isolated slab of 6 cation layers cleaved from bulk rutile TiO₂ (P42/mnm) along the (101) plane, 2 adsorbed NH₃ per face in a 2×1 cell (50 Å²) / one-shot HSE06 on r²SCAN+rVV10 orbitals and geometries (remark: not checked against measurements; these methods wrongly put other TiO2 phases below rutile) / energy relative to the bulk rutile (P42/mnm) phase and free NH3 at 0 K 98.0 meV per cation